DFT results

When a Cl atom (bonded to Si of the surface) of reacted SiMe3Cl (split into C3H9Si (on Ge) and Cl (on Si)) on bare Si0.5Ge0.5(100), with buckled dimers (p(2×2)) (coverage 0.82 per nm²) is calculated with PBEsol ΔSCF on r2SCAN+rVV10 geometries (remark: its lab check passed, but had no case like this; one random arrangement of the alloy; other products may be lower), the core-level Cl 2p3/2 binding energy (from the vacuum level of the adsorbate-free surface, calibrated to one measured line) is 203.84 eV. We ran r2SCAN meta-GGA on interstitial F at the coherent interface of C54 TiSi2(001) with O-terminated α-quartz SiO2(0001) (1 solute atom/0.59 nm², supercell matching 1:1 surface cells, rotation θ = 0.1°, ε(SiO$_{2}$) = -2.9%, -3.4%, with a < b < c) (remark: this method missed its lab check; an idealized interface, with no sites tried inside the SiO2; the host has moments that may be an artifact; the conductor would break within itself first; the fracture surfaces are metastable; the bare oxygen-rich face may have a lower form) and found that its Rice-Wang change in the work of separation per solute atom (negative if embrittling) (solute on the TiSi2 fracture surface) is -1.19 eV and its change in the work of separation per area (solute on the TiSi2 fracture surface) is -0.32 J/m². We ran B3LYP-D4/C-PCM on the third transition state in the aqueous cleavage of the Sn-O bond of Sn(CH3)(OH)2-OSn(OH)2CH3 (a cluster model of a tin-oxo resist) by NH3 (3 further explicit waters, etchant at 1 mol/L, a path on which the metal first binds the new group; at this point: Sn-O breaks) and found that its Sn-O distance (bond to the leaving group) is 2.792 Å and its magnitude of the imaginary frequency is 76 cm-1. We ran rev-vdW-DF2 on the elementary step SiCl$_{3}$N(C(CH$_{3}$)(NCH$_{3}$))(CH$_{3}$)* → SiCl$_{2}$N(C(CH$_{3}$)(NCH$_{3}$))(CH$_{3}$)* + Cl* on CoSi(100) with mixed Co/Si termination (remark: this method missed its lab check; DFT didn't follow the whole path) and found that its energy of the transition state relative to the gas-phase reactant is -1.07 eV. When LaRu4Sb12 (Im-3) (r2SCAN structure) is calculated with r2SCAN + spin-orbit coupling, the product ρλ of resistivity and mean free path (constant mean free path) is 38.8 ×10⁻¹⁶ Ω m². When isolated Se adatom on an unsupported InSe monolayer is calculated with r2SCAN+rVV10 (remark: the same atoms are lower as another defect; not checked against measurements), the formation energy when neutral (from solid Se) is 1.38 eV, the formation energy when neutral (In-rich) is 2.58 eV and the formation energy when neutral (Se-rich) is 1.38 eV. When the gas-phase reaction GaCl2(dmae) → GaCl2 + dmae (dmae: 2-dimethylaminoethoxo) is calculated with r2SCAN-D4//PBE0-D3(BJ) (remark: not checked against measurements), the bond dissociation enthalpy at 298 K is 421.8 kJ/mol. We ran HSE06 on r2SCAN geometries on an O atom (bonded to 3 In and 1 Zn; 3.98 Å from the defect) at an O vacancy holding two H (charge 0; as two H on metals; the missing O was bonded to 1 In, 1 Ga and 2 Zn; nearest metals Zn at 1.7 Å, Ga at 1.9 Å, Zn at 2.3 Å, In at 2.4 Å and Zn at 3.5 Å) in amorphous phase of In-Ga-Zn-O with 1:3:2 cation stoichiometry (remark: such values missed their lab check; a learned potential made the glass) and found that its quadrupole coupling C_Q of ¹⁷O is 1.90 MHz. When slip by 1/2[1-10] on (111) in ZnTe (F-43m) (in the shuffle set, under 2% compressive biaxial strain in the plane) is calculated with LDA on r2SCAN geometries (remark: not checked against measurements), the unstable stacking fault energy (relaxed only along the normal) is 735 mJ/m². We ran ωB97M-V/C-PCM//B3LYP-D4 with no outer waters on the ligand exchange [Zr(OH)$_{4}$(H$_{2}$O)$_{2}$] + C$_{4}$H$_{6}$O$_{6}$ → [Zr(C$_{4}$H$_{3}$O$_{6}$)(OH)(H$_{2}$O)$_{3}$] + 2 H$_{2}$O in water (ligand, in any protonation state: L-tartrate) (remark: not checked against measurements, and ωB97M-V/SMD's mean absolute error on binding constants is 8.1 log units) and found that its log10 of the equilibrium constant at 25 °C is 10.5. We ran r2SCAN meta-GGA on the point defect Pt$_\text{Hf}$ in ordered Hf$_{0.5}$Zr$_{0.5}$O$_{2}$ (Pc) (total spin moment of 0 μB in the -2 charge state and 1 μB in the -3 charge state, with a metastable structure in the -3 charge state) (remark: one charge is never the lowest (negative U); from an extrapolated curve; such barriers missed their lab check, and real ones can be far lower) and found that its Marcus capture barrier (electron capture at charge -2) is 0.11 eV. When the reaction O-H* + Si2H6 → O-SiH3* + SiH4 on OH-terminated amorphous SiO$_{2}$ (4.1 OH nm⁻²) (1.45 nm² supercell) is calculated with ωB97M-V//r2SCAN+rVV10 (remark: r2SCAN+rVV10 missed its lab check on barriers; a higher saddle may lie on the way; an unconfirmed saddle; one patch of a glass that a learned potential made; the slab has a lower form), the activation barrier (from the adsorbed state) is 1.98 eV and the transition-state energy (relative to the separated reactants) is 1.42 eV.